Calculated properties

compound & space group & theory & direct absorption onset at α = 1 μm⁻¹ [eV] & calculated offset of the absorption onset above the band gap [eV] & direct absorption onset at α = 10 μm⁻¹ [eV] & absorption coefficient at 589 nm from direct transitions [per μm] & ideal PCE at 0.5 μm absorber thickness (direct transitions only) [%] \\
\hline
Gd(SH)S & P21/m & r2SCAN shifted to the HSE06 gap & 3.41 & 0.32 & 3.72 & 0.00 & 1.9 \\
Cr$_2$F$_7$ & Imma, orthorhombic & r2SCAN+U shifted to the HSE06 gap & 3.55 & 0.52 & 5.13 & 0.00 & 1.3 \\
NaTlTeF$_6$ & P$\bar{3}$1c, trigonal & r2SCAN shifted to the HSE06 gap & 4.80 & 0.03 & 5.17 & 0.00 & 0.0 \\
C$_{20}$H$_{34}$N$_4$O$_{18}$U$_2$ & P$\bar{1}$, triclinic & r2SCAN+rVV10 shifted to the HSE06 gap & 3.30 & 0.25 & 4.54 & 0.00 & 1.3 \\
ordered Rb$_{1.5}$Na$_{0.5}$ZnF$_4$ & P$\bar{3}$m1, trigonal & r2SCAN shifted to the HSE06 gap & 7.19 & 0.03 & 8.65 & 0.00 & 0.0 \\
wurtzite LiCl & - & r2SCAN shifted to the HSE06 gap & 7.40 & 0.05 & 7.91 & 0.00 & 0.0 \\
ordered KNa$_{0.5}$Li$_{0.5}$S & Ibam, orthorhombic & r2SCAN shifted to the HSE06 gap & 3.87 & 0.06 & 4.66 & 0.00 & 0.1 \\
RaSiO$_3$ & P2$_1$2$_1$2$_1$, orthorhombic & r2SCAN shifted to the HSE06 gap & 6.45 & 0.69 & 7.26 & 0.00 & 0.0 \\
C$_5$H$_8$N$_4$O$_3$ & P2$_1$, monoclinic & r2SCAN+rVV10 shifted to the HSE06 gap & 3.95 & 0.48 & 3.98 & 0.00 & 0.0 \\
MnNbO3F & P21/m & r2SCAN+U shifted to the HSE06 gap & 3.86 & 0.12 & 4.16 & 0.00 & 0.1 \\
CdCN$_3$H$_6$Br$_3$ & C2/c, monoclinic & r2SCAN+rVV10 shifted to the HSE06 gap & 4.60 & 0.12 & 5.18 & 0.00 & 0.0 \\
Ag$_2$SeO$_3$ & P2$_1$/c, monoclinic & r2SCAN shifted to the HSE06 gap & 3.99 & 0.63 & 4.41 & 0.00 & 0.2 \\
thortveitite-type Y$_2$Si$_2$O$_7$ & - & r2SCAN shifted to the HSE06 gap & 7.30 & 0.70 & 7.67 & 0.00 & 0.0 \\
Cu$_2$(OH)$_3$Cl & Pnma, orthorhombic & r2SCAN shifted to the HSE06 gap & 3.82 & 0.11 & 4.41 & 0.00 & 0.2 \\
C$_{13}$H$_{13}$N$_5$S & P$\bar{1}$, triclinic & r2SCAN+rVV10 shifted to the HSE06 gap & 3.67 & 0.07 & 3.77 & 0.00 & 0.6 \\
C$_{10}$H$_{18}$O$_6$ & P2$_1$/c, monoclinic & r2SCAN+rVV10 shifted to the HSE06 gap & 7.13 & 0.40 & 8.25 & 0.00 & 0.0 \\
V$_4$O$_3$F$_9$ & P1, triclinic & r2SCAN+U shifted to the HSE06 gap & 3.07 & 0.15 & 3.18 & 0.00 & 3.6 \\
Li2(SH)(SeH) & Pm & r2SCAN shifted to the HSE06 gap & 4.53 & 0.38 & 6.14 & 0.00 & 0.0 \\
Cl & Cmce, orthorhombic & r2SCAN+rVV10 shifted to the HSE06 gap & 4.10 & 0.30 & 4.25 & 0.00 & 0.0 \\
X1-Gd$_2$SiO$_5$ & - & r2SCAN shifted to the HSE06 gap & 6.68 & 0.18 & 6.87 & 0.00 & 0.0 \\
K2PbP2O7 & P-1 & r2SCAN shifted to the HSE06 gap & 5.75 & 0.02 & 5.98 & 0.00 & 0.0 \\
CaTiTeO$_6$ & P$\bar{3}$1c, trigonal & r2SCAN shifted to the HSE06 gap & 4.78 & 0.37 & 5.00 & 0.00 & 0.0 \\
NaCa$_2$PuBr$_8$ & P2/m, monoclinic & r2SCAN+rVV10 shifted to the HSE06 gap & 4.74 & 1.36 & 5.86 & 0.00 & 0.1 \\
C4H12O6P2 & P-1 & r2SCAN+rVV10 shifted to the HSE06 gap & 8.23 & 0.23 & 9.19 & 0.00 & 0.0 \\